DFT results

## MnPtHfO6 (P42nm)
r2SCAN+U results
ab-plane hole mass: 2.4 m₀
effective hole mass along the crystallographic c axis: 17 m₀

## B2 Co1 Hf2 (P4/mbm, tetragonal)
DFT (r2SCAN) results
ρλ product along the least favorable axis: 22.7 ×10⁻¹⁶ Ω m²
transport spin polarisation: 51 %